Computed values

We ran DD-PBE0 on HSE06 geometries on Cd(Al) in wurtzite AlN (charge 0, spin 1/2, about C3v symmetry, nucleus: Al with 4 N at 1.87 to 1.90 Å, 1.9 Å from the atom with the most spin, mean of 3 alike) and found that its quadrupole coupling eQVzz/h of ²⁷Al is 5.05 MHz and its net spin on the atom (in its Voronoi cell) is -0.003 electrons.